## C28H34Cl4Cu2N4O2 [P1]
r2SCAN+rVV10 results
electrons per atom (filled shells, C 2p): 2.8
band centre from the valence band top (filled shells, C 2p): -5.18 eV
electrons per atom (filled shells, O 2p): 5.0
band centre from the valence band top (filled shells, O 2p): -4.50 eV
electrons per atom (filled shells, Cl 3p): 5.6
band centre from the valence band top (filled shells, Cl 3p): -1.72 eV

## NdPdAs [P6_3/mmc]
DFT-r2SCAN results
electrons per atom (filled shells, Nd 5d): 2.0
band centre from the Fermi level (filled shells, Nd 5d): -3.20 eV
electrons per atom (filled shells, Pd 4d): 9.3
band centre from the Fermi level (filled shells, Pd 4d): -3.69 eV
electrons per atom (filled shells, As 4s): 1.5
band centre from the Fermi level (filled shells, As 4s): -11.75 eV

## KLaMnWO6 [P2_1]
r2SCAN+U results
electrons per atom (filled shells, Mn 3d): 5.1
band centre from the valence band top (filled shells, Mn 3d): -2.18 eV
electrons per atom (filled shells, W 5d): 3.0
band centre from the valence band top (filled shells, W 5d): -5.30 eV
electrons per atom (filled shells, O 2p): 4.9
band centre from the valence band top (filled shells, O 2p): -3.36 eV

## NiCo2Te4 [C2/m]
DFT-r2SCAN results
electrons per atom (filled shells, Ni 3d): 8.9
band centre from the Fermi level (filled shells, Ni 3d): -2.10 eV
electrons per atom (filled shells, Co 3d): 8.0
band centre from the Fermi level (filled shells, Co 3d): -1.76 eV
electrons per atom (filled shells, Te 5s): 1.8
band centre from the Fermi level (filled shells, Te 5s): -12.07 eV

## LaScZn17 [R3m]
DFT-r2SCAN results
electrons per atom (filled shells, Zn 3d): 10
band centre from the Fermi level (filled shells, Zn 3d): -7.75 eV

## Tm6Ni2Sn [Immm]
DFT-r2SCAN results
electrons per atom (filled shells, Tm 5d): 2.1
band centre from the Fermi level (filled shells, Tm 5d): -1.77 eV
electrons per atom (filled shells, Ni 3d): 8.8
band centre from the Fermi level (filled shells, Ni 3d): -2.22 eV
electrons per atom (filled shells, Sn 5s): 1.3
band centre from the Fermi level (filled shells, Sn 5s): -7.94 eV

## CaNiGe [P4/nmm]
DFT-r2SCAN results
electrons per atom (filled shells, Ni 3d): 8.9
band centre from the Fermi level (filled shells, Ni 3d): -1.98 eV
electrons per atom (filled shells, Ge 4s): 1.6
band centre from the Fermi level (filled shells, Ge 4s): -8.94 eV
electrons per atom (filled shells, Ge 4p): 3.7
band centre from the Fermi level (filled shells, Ge 4p): -2.86 eV

## BiGa2AlS6 [C2/c]
DFT-r2SCAN results
electrons per atom (filled shells, Bi 6s): 2.0
band centre from the valence band top (filled shells, Bi 6s): -9.87 eV
electrons per atom (filled shells, Bi 6p): 2.0
electrons per atom (filled shells, Ga 4s): 1.0
band centre from the valence band top (filled shells, Ga 4s): -7.54 eV
electrons per atom (filled shells, Ga 4p): 1.6

## EuAl2Ge [Pnma]
DFT-r2SCAN results
electrons per atom (filled shells, Ge 4s): 1.2
band centre from the Fermi level (filled shells, Ge 4s): -9.16 eV
electrons per atom (filled shells, Ge 4p): 2.9
band centre from the Fermi level (filled shells, Ge 4p): -3.28 eV

## PaZrBr5 [P2_1/m]
r2SCAN+rVV10 results
electrons per atom (filled shells, Br 4p): 5.2
band centre from the Fermi level (filled shells, Br 4p): -4.99 eV

## Ba2FeCmO6 [Fm-3m]
r2SCAN+U results
electrons per atom (filled shells, Ba 5p): 5.9
band centre from the Fermi level (filled shells, Ba 5p): -11.46 eV
electrons per atom (filled shells, Fe 3d): 5.6
band centre from the Fermi level (filled shells, Fe 3d): -6.31 eV
electrons per atom (filled shells, Cm 6d): 1.6
band centre from the Fermi level (filled shells, Cm 6d): -3.56 eV

## Y3ZrIr8 [R3m]
DFT-r2SCAN results
electrons per atom (filled shells, Y 4d): 2.2
band centre from the Fermi level (filled shells, Y 4d): -3.09 eV
electrons per atom (filled shells, Zr 4d): 2.9
band centre from the Fermi level (filled shells, Zr 4d): -2.80 eV
electrons per atom (filled shells, Ir 5d): 7.9
band centre from the Fermi level (filled shells, Ir 5d): -3.25 eV

## Ba6RhAu2O [P2_1/c]
DFT-r2SCAN results
electrons per atom (filled shells, O 2p): 5.3
band centre from the Fermi level (filled shells, O 2p): -3.43 eV

## Sc3CoAl [C2/m]
DFT-r2SCAN results
electrons per atom (filled shells, Sc 3d): 1.9
band centre from the Fermi level (filled shells, Sc 3d): -1.35 eV
electrons per atom (filled shells, Co 3d): 8.0
band centre from the Fermi level (filled shells, Co 3d): -1.62 eV
electrons per atom (filled shells, Al 3p): 2.6
band centre from the Fermi level (filled shells, Al 3p): -2.41 eV

## Cu6Au5Ge [Immm]
DFT-r2SCAN results
electrons per atom (filled shells, Ge 4p): 3.3
band centre from the Fermi level (filled shells, Ge 4p): -4.23 eV

## KNa2CuF6 [P2_1/c]
DFT-r2SCAN results
electrons per atom (filled shells, K 3p): 6.0
band centre from the valence band top (filled shells, K 3p): -10.06 eV
electrons per atom (filled shells, Cu 3d): 8.7
band centre from the valence band top (filled shells, Cu 3d): -3.06 eV
electrons per atom (filled shells, F 2p): 5.7
band centre from the valence band top (filled shells, F 2p): -1.76 eV

## NaTl2InCl4 [P2/m]
r2SCAN+rVV10 results
electrons per atom (filled shells, Tl 6s): 1.9
band centre from the valence band top (filled shells, Tl 6s): -4.79 eV
electrons per atom (filled shells, Tl 6p): 0.8
electrons per atom (filled shells, In 5s): 1.9
band centre from the valence band top (filled shells, In 5s): -2.65 eV
electrons per atom (filled shells, In 5p): 0.8

## La2NiRu [P2_1/m]
DFT-r2SCAN results
electrons per atom (filled shells, La 5d): 2.2
band centre from the Fermi level (filled shells, La 5d): -1.87 eV
electrons per atom (filled shells, La 4f): 0.2
band centre from the Fermi level (filled shells, La 4f): -1.37 eV
electrons per atom (filled shells, Ni 3d): 8.9
band centre from the Fermi level (filled shells, Ni 3d): -1.60 eV

## SrReO4Cl [C2/m]
DFT-r2SCAN results
electrons per atom (filled shells, Re 5d): 3.8
band centre from the valence band top (filled shells, Re 5d): -5.89 eV
electrons per atom (filled shells, O 2p): 4.7
band centre from the valence band top (filled shells, O 2p): -3.74 eV
electrons per atom (filled shells, Cl 3p): 5.8
band centre from the valence band top (filled shells, Cl 3p): -0.67 eV

## Tl2ZrCl5F [I4mm]
r2SCAN+rVV10 results
electrons per atom (filled shells, Tl 6s): 2.0
band centre from the valence band top (filled shells, Tl 6s): -2.70 eV
electrons per atom (filled shells, Tl 6p): 0.5
band centre from the valence band top (filled shells, Tl 6p): -2.09 eV
electrons per atom (filled shells, Zr 4d): 1.9
band centre from the valence band top (filled shells, Zr 4d): -2.90 eV

## CuZnIrO4 [Imma]
r2SCAN+U results
electrons per atom (filled shells, Cu 3d): 9.3
band centre from the Fermi level (filled shells, Cu 3d): -3.99 eV
electrons per atom (filled shells, Zn 3d): 9.9
band centre from the Fermi level (filled shells, Zn 3d): -5.96 eV
electrons per atom (filled shells, Ir 5d): 6.7
band centre from the Fermi level (filled shells, Ir 5d): -3.32 eV

## C10H13Cl3CoN4 [Cc]
r2SCAN+rVV10 results
electrons per atom (filled shells, Co 3d): 7.3
band centre from the valence band top (filled shells, Co 3d): -2.08 eV
electrons per atom (filled shells, C 2p): 2.6
band centre from the valence band top (filled shells, C 2p): -5.51 eV
electrons per atom (filled shells, N 2p): 3.7
band centre from the valence band top (filled shells, N 2p): -5.95 eV

## Y4PdSn3 [Pmm2]
DFT-r2SCAN results
electrons per atom (filled shells, Y 4d): 2.0
band centre from the Fermi level (filled shells, Y 4d): -1.80 eV
electrons per atom (filled shells, Pd 4d): 9.3
band centre from the Fermi level (filled shells, Pd 4d): -3.12 eV
electrons per atom (filled shells, Sn 5s): 1.3
band centre from the Fermi level (filled shells, Sn 5s): -7.62 eV

## BaPd3Te2 [C2/m]
DFT-r2SCAN results
electrons per atom (filled shells, Ba 5p): 6.0
band centre from the Fermi level (filled shells, Ba 5p): -13.89 eV
electrons per atom (filled shells, Pd 4d): 9.4
band centre from the Fermi level (filled shells, Pd 4d): -2.59 eV
electrons per atom (filled shells, Te 5s): 1.7
band centre from the Fermi level (filled shells, Te 5s): -12.01 eV